Sc4RhGa3 [P4/mmm], (110) surface, 7.0 Å film
functional: HSEsol
calculated VBM–CBM gap: 0.0 eV

WMo, (100) film, about 8 Å thick, with Ta for the outermost Mo
functional: DFT-r2SCAN
calculated VBM–CBM gap: 0.0 eV

MoCu3RuNi3 [Pmm2]
functional: vdW-DF2
calculated VBM–CBM gap: 0.0 eV

Mg2Pd3Zn [P4/mmm]
functional: WC
calculated VBM–CBM gap: 0.0 eV

Hf3Co2PtGe3 [Amm2]
functional: PBEsol+DMFT
calculated VBM–CBM gap: 0.0 eV

Ca6Pd5Ag [Cmmm]
functional: DFT (LDA)
calculated VBM–CBM gap: 0.0 eV

In2Al2N3P [P3m1], (11-20) surface, thickness t = 5.1 Å
functional: DFT-HSE06
calculated VBM–CBM gap: 1.5 eV

KHSe [Cc]
functional: DFT-HSE06
calculated VBM–CBM gap: 3.6 eV